Formula  Space group  Case  Functional  Net spin on all the Al atoms [electrons]  Net spin on all the O atoms [electrons]  Net spin on all the Tc atoms [electrons]
alpha-Al2O3  R-3c, rhombohedral  substitutional Tc impurity at the Al site (TcAl), charge 0, spin 1, about C1 symmetry  DD-PBE0 on HSE06 geometries  0.03  0.32  1.66